First-principles data

crystal  case  functional  remark  oxygen-17 quadrupolar coupling C_Q [MHz]  η (EFG)
amorphous form of InGaZnO4  O atom (bonded to 1 In and 2 Ga; 3.99 Å from the defect) at interstitial H (charge -1; as H on metal; nearest metals Zn at 1.6 Å, In at 2.1 Å, Zn at 2.8 Å, In at 3.0 Å and Ga at 3.3 Å)  r²SCAN  such values missed their lab check; a learned potential made the glass; usually not the lowest form at this charge  5.01  0.65